DFT results

We ran v2-sregTM on a sheet of Pb2Bi2S5 (space group P-3m1) (2 layers) and found that its calculated lowest direct bandgap is 0.975 eV.
When triclinic AgAu7Sn8Sb8 (space group P1) is calculated with PET-MAD-S 1.6 (machine-learned potential), the cell volume per atom is 25.5 Å³/atom.
When orthorhombic Mg5Sc6Al (space group Cmmm) is calculated with DFT-r2SCAN, the DOS near E_F (about ±0.4 eV) is 0.885 states/eV per atom.
We ran DFT-PBEsol on the rhombohedral ZrTi2VN4 (11-20) surface (space group R-3m) (t_film = 4.5 Å) and found that its DOS near E_F (about ±0.2 eV) is 0.588 states/eV per atom.
When the neutral Ru vacancy (V_Ru) (site 2 of 2) in tetragonal Ru2Ni3CuAl6 (space group P4mm) (48-atom host supercell, chemical potentials taken from the elemental phases) is calculated with DFT-HSE06 (remark: doubtful: it includes the strain energy of another functional's geometry), the formation energy E_f is 1.80 eV.
When Y2ScHf3Ir6 (space group Immm) is calculated with DFT (LDA), the DOS near E_F (about ±0.4 eV) is 0.647 states/eV per atom.
When a neutral Sr vacancy in Sr2FeNbO6 (space group P21/c) (40-atom cell) is calculated with PBEsol+U (remark: not the ground state; doubtful), the cell spin magnetic moment is 18 μB and the largest local magnetic moment (spin contribution) is 3.875 μB.
We ran rMS-RPBEl on Cs2Rb2Na8AsP3 (space group Fmm2) and found that its electron band mass is 0.17 m₀.
We ran DFT-PBEsol on the orthorhombic LaTiO3 (1 0 0) surface (t_film = 5.6 Å) and found that its E_surf is 1.21 J/m^2.
We ran HSEsol on the tetragonal In2GaP2As (1 0 0) surface (space group I-4m2) (t_film = 6.1 Å) (remark: doubtful: it includes the strain energy of another functional's geometry) and found that its E_surf is 0.78 J/m^2.
We ran DFT-r2SCAN on a neutral Co antisite on the Cu site (Co_Cu) (site 2 of 2) in orthorhombic Co5Cu3 (space group Fmm2) (simulation box of 32 atoms) and found that its DOS near E_F (about ±0.4 eV) is 0.769 states/eV per atom, its spin polarisation of the electronic states near the Fermi level is -64.26 %, its cell spin magnetic moment is 38.84 μB and its largest local magnetic moment (spin contribution) is 1.979 μB.
We ran DFT-r2SCAN on the trigonal RbCdInCl6 (11-20) surface (space group P312) (t_film = 6.7 Å) and found that its E_vac − E_CBM is 3.89 eV.
We ran RPA@PBEsol on FeCoNi3 (space group Cm) (remark: doubtful: it includes the strain energy of another functional's geometry) and found that its formation energy from the elements is -0.06 eV per atom.
When a sheet of InGaSTe (space group R3m) (2 layers) is calculated with rVV10, the calculated bandgap is 0.64 eV.
We ran DFT-r2SCAN on the tetragonal Y4ScSb5 (1 0 0) surface (space group I4/m) (t_film = 14.4 Å) and found that its DOS near E_F (about ±0.2 eV) is 0.115 states/eV per atom.
We ran DFT-PBEsol on the tetragonal Co3Pt (1 0 0) surface (space group I4/mmm) (t_film = 9.0 Å) and found that its E_surf is 2.76 J/m^2.